formula & space group & method & result \\
\hline
HfRhIrPt & Pmmm & r2SCAN & N_5d(E$_{F}$) of Hf in states/(eV·Hf atom) 0.17; N_4d(E$_{F}$) of Rh in states/(eV·Rh atom) 0.59; N_5d(E$_{F}$) of Ir in states/(eV·Ir atom) 0.57; N_5d(E$_{F}$) of Pt in states/(eV·Pt atom) 0.32 \\
Sc3NiPt2In3 & P-62m & r2SCAN & N_3d(E$_{F}$) of Sc in states/(eV·Sc atom) 0.98; N_3d(E$_{F}$) of Ni in states/(eV·Ni atom) 0.61; N_5d(E$_{F}$) of Pt in states/(eV·Pt atom) 0.17; N_5s(E$_{F}$) of In in states/(eV·In atom) 0.025; N_5p(E$_{F}$) of In in states/(eV·In atom) 0.65 \\
Au$_{8}$Al$_{2}$Ge & C2/m & r2SCAN & N_5d(E$_{F}$) of Au in states/(eV·Au atom) 0.075; N_3p(E$_{F}$) of Al in states/(eV·Al atom) 0.28; N_4s(E$_{F}$) of Ge in states/(eV·Ge atom) 0.090; N_4p(E$_{F}$) of Ge in states/(eV·Ge atom) 0.43 \\
WCo$_{5}$Al$_{4}$ & P4/mmm & r2SCAN & N_5d(E$_{F}$) of W in states/(eV·W atom) 0.53; N_3d(E$_{F}$) of Co in states/(eV·Co atom) 0.27; N_3p(E$_{F}$) of Al in states/(eV·Al atom) 0.077 \\
Y$_{2}$RhGa$_{2}$ & C2/m & r2SCAN & N_4d(E$_{F}$) of Y in states/(eV·Y atom) 0.53; N_4d(E$_{F}$) of Rh in states/(eV·Rh atom) 0.29; N_4s(E$_{F}$) of Ga in states/(eV·Ga atom) 0.019; N_4p(E$_{F}$) of Ga in states/(eV·Ga atom) 0.38 \\
Ag2MnAsS4 & I-4 & r2SCAN & N_4d(E$_{F}$) of Ag in states/(eV·Ag atom) 0.005; N_3d(E$_{F}$) of Mn in states/(eV·Mn atom) 0.015; N_4s(E$_{F}$) of As in states/(eV·As atom) 0.026; N_4p(E$_{F}$) of As in states/(eV·As atom) 0.001; N_3p(E$_{F}$) of S in states/(eV·S atom) 0.023 \\
Ti4MoIn3 & P4/mmm & r2SCAN & N_3d(E$_{F}$) of Ti in states/(eV·Ti atom) 0.87; N_4d(E$_{F}$) of Mo in states/(eV·Mo atom) 0.40; N_5s(E$_{F}$) of In in states/(eV·In atom) 0.010; N_5p(E$_{F}$) of In in states/(eV·In atom) 0.14 \\
Ba$_{2}$Ag$_{3}$AlGe$_{4}$ & P-4m2 & r2SCAN & N_5d(E$_{F}$) of Ba in states/(eV·Ba atom) 0.35; N_4d(E$_{F}$) of Ag in states/(eV·Ag atom) 0.10; N_3p(E$_{F}$) of Al in states/(eV·Al atom) 0.087; N_4s(E$_{F}$) of Ge in states/(eV·Ge atom) 0.033; N_4p(E$_{F}$) of Ge in states/(eV·Ge atom) 0.54 \\